Computed values

At the r2SCAN+rVV10 level, KMgF3(110) grown on CuGaS2(101) shows a work of interfacial separation of 0.754 J/m2, a minimum distance across the interface d_min of 1.94 Å and an interface dipole Δ of -1.63 eV.
At the r2SCAN+rVV10 level, Pnma Na2S5(110) on F-43m GaAs(110) shows a work of interfacial separation of 0.452 J/m2, a minimum distance across the interface d_min of 2.23 Å and an interface dipole Δ of -1.16 eV.
At the r2SCAN+rVV10 with HSE06 band edges level, Ru(0001) on La2SiO5(100) (X1 oxyorthosilicate structure) shows an n-type SBH of 2.68 eV.
According to r2SCAN+rVV10 with HSE06 band edges, Fm-3m AgBr(110) on Fd-3m Ge(110), fit 2 has a hole barrier from the film into the substrate of -1.60 eV and an electron barrier from the substrate into the film of -0.328 eV.
According to r2SCAN+rVV10, rhombohedral Al2O3(0001) grown on SnO2(100) has a work of interfacial separation of 0.776 J/m2, a minimum distance across the interface d_min of 1.87 Å and an interface dipole Δ of -0.319 eV.
According to HSE06 with r2SCAN's spin-orbit shift, the 2D heterostructure SnS/ZrNI has a calculated band gap of the bottom layer of 1.17 eV and a calculated band gap of the top layer of 2.13 eV.
At the r2SCAN+rVV10 level, KCl(110) grown on ErNiSb(110), fit 2 shows a work of interfacial separation of 1.01 J/m2, a minimum distance across the interface d_min of 2.70 Å and an interface dipole Δ of -2.32 eV.
According to r2SCAN+rVV10, I-42m Cu2CdSiTe4(110) on Pn-3m Cu2O(110) has a minimum distance across the interface d_min of 1.93 Å.
At the a dielectric-dependent hybrid + spin-orbit coupling level, the interface of Ba0.5Sr0.5ZrO3 with La0.5Y0.5LuO3 (substrate: SrZr0.25Sn0.75O3(001)) shows a hole barrier from the first layer into the second layer of -1.08 eV, a calculated band gap of the first layer of 5.58 eV and a calculated band gap of the second layer of 6.44 eV.
According to r2SCAN+rVV10 with HSE06 band edges, a KBrO3(11-20)/SnO2(101) heterostructure has a hole barrier from the film into the substrate of -0.142 eV and an electron barrier from the substrate into the film of 1.79 eV.
At the r2SCAN+rVV10 with HSE06 band edges level, the 2D heterostructure CF/WS2 (remark: this method failed a lab check: barrier for holes) shows a hole barrier from the bottom layer into the top layer of 3.12 eV.
At the r2SCAN+rVV10 with HSE06 band edges level, MoTe2 monolayer on a Zn(10-10) electrode (remark: this method failed a lab check: a barrier's change between two contacts, against spectra) shows an n-type SBH of 0.618 eV and a p-type SBH of 0.758 eV.
According to r2SCAN, tetragonal Y2Si [I4/mmm, #139] has a bulk modulus B of 67 GPa.
At the r2SCAN+rVV10 level, Fm-3m TaN(100) on F-43m ScAuSn(110) (remark: this method failed a lab check: work of separation) shows a work of interfacial separation of 2.20 J/m2.
According to r2SCAN+rVV10, rhombohedral BaTiO3(11-20) grown on CoCr2O4(110) has a work of interfacial separation of 2.72 J/m2, a minimum distance across the interface d_min of 1.90 Å and an interface dipole Δ of -1.04 eV.
At the r2SCAN+rVV10 with HSE06 band edges level, C2/m SrBi2O4(100) on P63/mmc SrAgP(10-14) shows a hole barrier from the film into the substrate of -3.38 eV and an electron barrier from the substrate into the film of -0.788 eV.